First-principles data

tetragonal CdZnPb$_{2}$As$_{4}$ (I-4, #82)
functional: DFT (r2SCAN)
crystal density: 6.545 g cm⁻³
mean nearest-neighbor separation: 2.559 Å
unit-cell parameter a: 6.075 Å
lattice constant c: 12.27 Å
average distance from the Cd site to its 4 nearest neighbors: 2.645 Å